Relaxed structures from a DFT study of Ba on Hf's site next to Ba on Hf's site in HfO2 (P21/c)

They can include metastable forms and reference structures, such as a clean host or a free molecule. Learned potentials proposed many of the starting structures, and made any amorphous part.

A periodic cell (Ba2Hf46O96, charge -4), relaxed in HSE06:
144
Lattice="-4.2463 10.3485 -5.2284 4.2463 10.3485 5.2284 11.134 -5.1742 -5.2284" pbc="T T T"
Hf 7.778 7.536 -8.89
O 6.21 6.388 -7.928
O 6.732 3.905 -7.774
O 6.717 8.978 -7.689
O 3.356 6.929 -6.972
O 8.494 6.989 -6.952
O 8.463 1.775 -6.917
Hf 5.107 2.799 -6.769
Hf -0.032 7.981 -6.769
Hf 5.101 7.998 -6.737
Hf 7.358 0.173 -6.275
Hf 2.164 5.378 -6.317
Hf 7.338 5.385 -6.344
Hf 7.403 10.527 -6.3
O 9.175 4.52 -6.231
Hf 2.064 10.544 -6.236
O 9.136 -0.891 -6.141
O 9.141 9.516 -6.061
O 3.98 9.689 -6.148
O 3.809 4.268 -6.045
O -1.211 9.472 -6.003
O 5.693 1.255 -5.455
O 10.931 1.269 -5.382
O 10.916 11.675 -5.36
O 10.891 -3.863 -5.335
O 6.085 4.016 -5.33
O 0.597 6.517 -5.337
O 5.77 6.545 -5.338
O 10.943 6.525 -5.338
O 0.444 11.633 -5.207
O 1.071 8.997 -5.12
O 6.244 8.977 -5.12
O 5.929 11.506 -5.128
O 6.321 14.267 -5.003
O 8.076 0.499 -4.376
O 2.873 6.006 -4.397
O 8.205 11.254 -4.413
O 8.033 5.834 -4.31
O -2.253 11.125 -4.322
Hf 9.853 -0.301 -4.174
Hf 4.611 4.996 -4.158
Hf 9.95 4.979 -4.222
O 2.839 11.003 -4.227
O 9.502 3.061 -4.139
Hf -0.495 10.114 -4.072
Hf 4.676 10.137 -4.114
Hf 9.85 10.144 -4.141
Hf 9.816 15.298 -4.149
Hf 1.811 12.71 -3.816
Hf 11.902 2.416 -3.715
Ba 7.095 2.571 -3.733
Hf 6.913 7.524 -3.721
Hf 12.046 7.541 -3.689
Hf 1.73 7.55 -3.689
Hf 6.907 12.723 -3.689
Hf 12.03 12.717 -3.694
O 3.52 8.533 -3.506
O 8.658 8.593 -3.485
O 3.551 13.747 -3.541
O 8.707 -1.859 -3.447
O 3.514 3.405 -3.443
O -1.603 8.52 -3.405
O -1.625 13.776 -3.424
O 8.648 13.797 -3.417
O 10.655 1.003 -2.778
O 5.297 6.544 -2.769
O 10.484 11.604 -2.751
O 0.193 6.418 -2.718
O 10.432 6.478 -2.721
O 0.19 11.606 -2.694
O 5.282 11.618 -2.684
O 5.311 16.777 -2.728
O 5.085 1.087 -2.63
O 11.176 4.087 -2.599
O 5.828 -1.305 -2.509
O 0.688 3.914 -2.509
O 5.605 4.171 -2.452
O 0.69 9.091 -2.536
O 5.804 9.134 -2.529
O 10.95 9.094 -2.501
O 0.686 14.279 -2.511
O 5.776 14.267 -2.478
O 2.477 1.748 -1.758
O 12.746 1.768 -1.787
O 2.505 6.921 -1.806
O 12.781 6.88 -1.815
O 7.553 7.033 -1.782
O 7.613 12.073 -1.813
O 2.483 12.177 -1.825
O 2.474 17.288 -1.764
Hf 4.236 7.986 -1.568
Ba 9.166 2.603 -1.497
Hf -0.857 2.764 -1.549
Hf 4.358 2.758 -1.514
Hf 9.35 7.977 -1.538
Hf -0.85 13.146 -1.54
Hf 4.23 13.153 -1.536
Hf -0.931 7.986 -1.414
Hf 1.375 10.583 -1.158
Hf 1.345 0.215 -1.072
O 6.758 2.113 -1.09
Hf 1.369 5.381 -1.084
Hf 11.573 5.37 -1.074
Hf 6.407 5.474 -1.055
Hf 6.444 10.573 -1.081
Hf 1.332 15.734 -1.099
O 8.184 4.675 -0.854
O 3.133 9.572 -0.907
O 3.085 14.714 -0.853
O 3.062 4.29 -0.804
O 13.338 4.327 -0.805
O 8.164 9.491 -0.843
O 10.027 6.542 -0.098
O 4.835 6.569 -0.1
O 4.88 11.71 -0.105
O 0.436 9.063 -0.023
O 0.291 3.779 0.099
O 5.369 9.037 0.105
O 10.48 8.98 0.097
O 0.283 14.179 0.108
O 5.345 14.196 0.13
O 0.246 19.335 0.103
O 5.329 3.905 0.152
O 12.343 6.031 0.842
O 2.064 6.058 0.802
O 2.09 11.224 0.774
O 7.169 11.195 0.804
O 7.125 6.065 0.911
O 2.041 16.331 0.852
Hf 8.903 5.001 1.046
Hf 3.757 4.967 1.083
Hf 3.781 10.133 1.071
Hf 8.934 10.152 1.073
Hf 3.795 15.311 1.098
Hf 11.157 7.545 1.537
Hf 5.983 7.585 1.548
Hf 6.043 12.722 1.548
O 2.649 8.6 1.757
O 7.726 8.642 1.813
O 2.652 13.757 1.763
O 4.438 6.434 2.507
O 4.446 11.583 2.495
O 4.927 9.113 2.732
Hf 3.33 7.974 3.679

A periodic cell (Ba2Hf46O96, charge -4), relaxed in DD-r2SCAN (22% exact exchange):
144
Lattice="-4.2408 10.328 -5.2028 4.2408 10.328 5.2028 11.0645 -5.164 -5.2028" pbc="T T T"
Hf 7.712 7.525 -8.847
O 6.149 6.377 -7.881
O 6.681 3.902 -7.739
O 6.665 8.965 -7.656
O 8.385 1.791 -6.86
O 3.304 6.939 -6.917
O 8.419 6.995 -6.897
Hf 5.063 2.792 -6.735
Hf -0.053 7.963 -6.732
Hf 5.057 7.979 -6.702
Hf 2.131 5.366 -6.286
Hf 7.287 5.374 -6.313
Hf 7.348 10.502 -6.269
Hf 7.302 0.171 -6.245
O 9.128 4.531 -6.216
Hf 2.032 10.518 -6.203
O 9.086 -0.866 -6.126
O 3.951 9.691 -6.132
O 3.785 4.283 -6.035
O -1.216 9.466 -5.983
O 9.096 9.52 -6.049
O 5.644 1.255 -5.421
O 10.863 1.261 -5.351
O 10.817 -3.852 -5.302
O 6.042 4.009 -5.307
O 0.571 6.508 -5.304
O 5.723 6.533 -5.305
O 10.871 6.514 -5.307
O 10.842 11.654 -5.327
O 0.409 11.61 -5.178
O 1.053 8.978 -5.097
O 6.202 8.959 -5.099
O 5.883 11.483 -5.097
O 6.281 14.238 -4.984
O 2.829 5.973 -4.355
O 8.14 11.209 -4.369
O 8.013 0.482 -4.337
O 7.974 5.802 -4.272
O -2.272 11.084 -4.28
Hf 9.795 -0.296 -4.151
O 9.462 3.047 -4.158
Hf 9.893 4.974 -4.201
O 2.797 10.961 -4.188
Hf 4.577 4.99 -4.135
Hf 4.638 10.119 -4.091
Hf 9.794 10.126 -4.119
Hf 9.756 15.272 -4.126
Hf -0.51 10.095 -4.043
Hf 1.792 12.689 -3.811
Hf 11.835 2.413 -3.699
Ba 7.057 2.573 -3.718
Hf 1.708 7.539 -3.67
Hf 6.868 7.513 -3.703
Hf 11.978 7.53 -3.672
Hf 6.861 12.7 -3.67
Hf 11.961 12.695 -3.675
O 3.505 8.497 -3.507
O 8.621 8.553 -3.487
O 3.54 13.701 -3.544
O 8.667 -1.874 -3.444
O 3.502 3.379 -3.444
O -1.595 8.484 -3.395
O -1.616 13.73 -3.421
O 8.609 13.75 -3.417
O 10.593 1.002 -2.763
O 0.178 6.405 -2.697
O 5.26 6.527 -2.748
O 10.372 6.464 -2.703
O 0.177 11.582 -2.677
O 5.244 11.59 -2.665
O 10.421 11.58 -2.73
O 5.271 16.742 -2.709
O 5.061 1.085 -2.612
O 11.104 4.079 -2.59
O 5.794 -1.299 -2.499
O 0.684 3.908 -2.5
O 0.683 9.074 -2.524
O 5.776 9.115 -2.523
O 10.895 9.078 -2.492
O 5.745 14.241 -2.471
O 0.682 14.252 -2.505
O 5.573 4.163 -2.439
O 12.663 1.785 -1.757
O 2.476 6.926 -1.781
O 12.702 6.885 -1.788
O 7.499 7.038 -1.757
O 7.556 12.071 -1.785
O 2.455 12.172 -1.806
O 2.452 1.758 -1.736
O 2.443 17.271 -1.739
Hf 4.213 7.967 -1.558
Ba 9.109 2.592 -1.484
Hf -0.856 2.757 -1.539
Hf 4.331 2.751 -1.502
Hf 9.301 7.957 -1.53
Hf -0.848 13.117 -1.532
Hf 4.205 13.125 -1.527
Hf -0.932 7.967 -1.391
Hf 1.37 10.562 -1.159
Hf 1.333 0.212 -1.066
Hf 1.358 5.367 -1.081
Hf 11.51 5.357 -1.068
Hf 6.37 5.46 -1.05
Hf 6.41 10.548 -1.076
Hf 1.321 15.699 -1.095
O 6.704 2.117 -1.043
O 8.153 4.682 -0.865
O 8.135 9.491 -0.857
O 3.133 9.573 -0.922
O 3.081 14.704 -0.864
O 3.054 4.295 -0.813
O 13.282 4.34 -0.815
O 9.974 6.532 -0.091
O 4.806 6.558 -0.094
O 4.852 11.69 -0.098
O 0.451 9.047 -0.024
O 0.295 3.77 0.095
O 5.302 3.904 0.149
O 5.349 9.016 0.1
O 10.433 8.96 0.092
O 0.289 14.148 0.102
O 5.324 14.167 0.125
O 0.249 19.295 0.099
O 2.047 6.033 0.814
O 2.076 11.19 0.781
O 7.125 11.153 0.816
O 7.08 6.03 0.924
O 12.271 6.001 0.858
O 2.02 16.28 0.865
Hf 8.863 4.994 1.043
Hf 3.743 4.961 1.082
Hf 3.769 10.116 1.067
Hf 8.896 10.135 1.069
Hf 3.78 15.285 1.096
Hf 11.106 7.535 1.531
Hf 5.957 7.571 1.54
Hf 6.018 12.7 1.54
O 2.649 8.571 1.738
O 2.658 13.713 1.741
O 7.705 8.607 1.79
O 4.417 6.421 2.501
O 4.427 11.559 2.489
O 4.915 9.097 2.715
Hf 3.324 7.957 3.664

A periodic cell (Ba2Hf46O96, charge -4), relaxed in r2SCAN:
144
Lattice="-4.2421 10.3633 -5.2226 4.2421 10.3633 5.2226 11.0983 -5.1817 -5.2226" pbc="T T T"
Hf 7.742 7.546 -8.881
O 6.172 6.398 -7.913
O 6.714 3.915 -7.767
O 6.696 8.995 -7.682
O 8.419 1.795 -6.887
O 3.324 6.962 -6.942
O 8.453 7.018 -6.923
Hf 5.087 2.805 -6.759
Hf -0.042 7.995 -6.758
Hf 5.078 8.011 -6.724
Hf 7.329 0.175 -6.271
Hf 2.144 5.389 -6.312
Hf 7.312 5.395 -6.34
Hf 7.375 10.54 -6.294
O 9.115 -0.871 -6.151
O 9.154 4.542 -6.241
O 3.967 9.723 -6.156
Hf 2.046 10.555 -6.228
O 3.8 4.298 -6.061
O 9.125 9.552 -6.073
O -1.21 9.5 -6.009
O 5.662 1.26 -5.443
O 10.892 1.266 -5.373
O 10.846 -3.865 -5.323
O 6.065 4.025 -5.327
O 0.577 6.532 -5.326
O 10.901 6.535 -5.329
O 5.74 6.556 -5.327
O 10.871 11.694 -5.349
O 0.415 11.651 -5.198
O 1.068 9.01 -5.115
O 6.229 8.989 -5.117
O 5.904 11.521 -5.117
O 6.307 14.285 -5.001
O 8.043 0.486 -4.356
O 2.844 5.994 -4.371
O 8.169 11.248 -4.383
O 8.001 5.822 -4.288
O -2.268 11.123 -4.295
Hf 9.826 -0.303 -4.166
O 9.49 3.058 -4.168
Hf 4.593 5.005 -4.15
Hf 9.923 4.991 -4.215
O 2.814 11.003 -4.203
Hf -0.502 10.127 -4.059
Hf 4.657 10.151 -4.104
Hf 9.825 10.156 -4.132
Hf 9.787 15.32 -4.14
Hf 1.8 12.73 -3.821
Hf 11.865 2.419 -3.716
Ba 7.077 2.58 -3.733
Hf 6.89 7.534 -3.72
Hf 1.716 7.562 -3.686
Hf 12.011 7.551 -3.686
Hf 6.882 12.741 -3.685
Hf 11.992 12.734 -3.692
O 3.55 13.75 -3.557
O 8.689 -1.879 -3.457
O 3.515 3.39 -3.46
O 3.516 8.527 -3.521
O 8.645 8.583 -3.502
O -1.595 8.515 -3.412
O -1.616 13.777 -3.435
O 8.634 13.795 -3.432
O 10.62 1.004 -2.774
O 5.273 6.55 -2.762
O 0.179 6.427 -2.709
O 10.396 6.485 -2.713
O 0.178 11.621 -2.688
O 5.255 11.631 -2.677
O 10.446 11.618 -2.741
O 5.283 16.799 -2.721
O 5.071 1.089 -2.624
O 11.14 4.093 -2.597
O 5.815 -1.303 -2.509
O 0.694 3.922 -2.508
O 0.693 9.106 -2.533
O 5.797 9.148 -2.531
O 10.928 9.109 -2.5
O 0.691 14.3 -2.512
O 5.765 14.29 -2.48
O 5.591 4.178 -2.447
O 12.696 1.792 -1.761
O 12.736 6.908 -1.793
O 2.487 6.95 -1.786
O 7.522 7.061 -1.764
O 7.577 12.113 -1.789
O 2.466 12.212 -1.809
O 2.462 1.763 -1.742
O 2.453 17.329 -1.744
Hf 4.227 7.999 -1.563
Ba 9.134 2.602 -1.488
Hf -0.853 2.77 -1.543
Hf 4.346 2.763 -1.506
Hf 9.327 7.989 -1.534
Hf -0.846 13.165 -1.535
Hf 4.219 13.174 -1.53
Hf -0.929 7.997 -1.4
Hf 1.373 10.6 -1.163
Hf 1.336 0.218 -1.072
O 6.721 2.124 -1.053
Hf 1.363 5.391 -1.086
Hf 11.537 5.38 -1.073
Hf 6.385 5.485 -1.055
Hf 6.424 10.589 -1.082
Hf 1.324 15.757 -1.101
O 8.168 4.696 -0.865
O 8.153 9.524 -0.863
O 3.139 9.604 -0.926
O 3.087 14.754 -0.868
O 3.061 4.309 -0.818
O 13.312 4.354 -0.819
O 4.813 6.582 -0.095
O 9.992 6.555 -0.093
O 4.86 11.731 -0.099
O 0.455 9.076 -0.024
O 0.3 3.781 0.097
O 5.365 9.047 0.101
O 10.461 8.991 0.094
O 0.293 14.195 0.105
O 5.34 14.215 0.127
O 0.253 19.359 0.101
O 5.319 3.916 0.152
O 2.052 6.055 0.819
O 2.08 11.227 0.788
O 7.141 11.191 0.821
O 12.3 6.021 0.864
O 7.096 6.053 0.93
O 2.026 16.336 0.87
Hf 8.882 5.007 1.049
Hf 3.75 4.973 1.088
Hf 3.777 10.146 1.073
Hf 8.916 10.166 1.075
Hf 3.789 15.333 1.102
Hf 5.965 7.593 1.544
Hf 11.126 7.556 1.535
Hf 6.028 12.739 1.543
O 2.65 8.601 1.743
O 2.66 13.761 1.746
O 7.717 8.637 1.794
O 4.419 6.441 2.509
O 4.429 11.598 2.497
O 4.926 9.129 2.727
Hf 3.327 7.988 3.68
